DFT results

formula; symmetry; case; theory; BEEF-vdW ensemble spread of the H* binding energy [eV]; Bayesian error estimate for the CO adsorption energy (BEEF-vdW) [eV]; BEEF-vdW ensemble uncertainty in the adsorption energy difference between H and CO [eV]
La3SmInSbAs3; P4/nmm; (001) surface, slab: large; the study of adsorption in BEEF-vdW (on RPBE's structures); 0.10; 0.16; 0.14